Simulation summary

* bare Mo(110), ordered monolayer of the phosphonic acid C12H24F3O3P (R-PO(OH)2 → RPO3H* + ½ H2, R = 12,12,12-trifluorododecyl), 3.58 molecules per nm², 1 per cell: BEEF-vdW on rev-vdW-DF2 geometries (remark: not checked against measurements) SAM formation energy per molecule vs the unfunctionalized surface and gas-phase precursor (negative if exothermic) -3.15 eV, WF of the uncoated surface 4.79 eV